- interstitial O at the asymmetric 64° grain boundary (8 -9 1 12)/(3 2 -5 -18) in hcp Ru, site ranked 116 of 159 from the most stable by a learned potential, 0.8 solute atoms per nm²: r²SCAN (remark: not checked against measurements) energy change on moving the solute from its most stable site in bulk Ru to this site (negative if bound) -0.55 eV